DFT (PBEsol) predicts that B2Ga3N5 (I-4m2, #119) (remark: doubtful) has an effective mass of electrons of 0.37 m0.
rev-vdW-DF2 predicts that BrF3 (Cmc21) has an effective mass of electrons of 1.45 m0.
DFT (PBE) gives GeSi4 (R3m, #160) (-1.5% biaxial strain in the (0001) plane) an effective mass of electrons of 0.26 m0.
DFT (PBE) gives Sn4SSe3 (Pm) an effective mass of electrons of 0.18 m0.
DFT (LDA) gives InN2Sc (Cm, #8) an effective mass of electrons of 0.25 m0.
DFT (r2SCAN) gives cubic perovskite AlLaO3 (+3% uniaxial strain along [110], other dimensions held) an effective mass of electrons of 0.56 m0.
DFT (PBE) gives Al2InN6Sc3 (Cm, #8) an effective mass of electrons of 0.49 m0.
PBE+D3 gives C6Si5Sn (P3m1, #156) an effective mass of electrons of 0.42 m0.
DFT (PBEsol) gives La2PbSnO6 (R-3) an effective mass of electrons of 0.96 m0.
DFT (PBEsol) predicts that hexagonal Na3Sb (P63/mmc) (-1.5% biaxial strain in the (0001) plane) has an effective mass of electrons of 0.07 m0.
DFT (PBE) predicts that cubic BaTiO3 (Pm-3m) has an effective mass of electrons of 0.60 m0. In experiments on BaTiO3 (P4mm), the electron mass is 6.5 m_e.
DFT (PBEsol) gives La2Na2O10Zr3 (I4/mmm, #139) (on the lattice of Na2La2Ti3O10) an effective mass of electrons of 0.54 m0.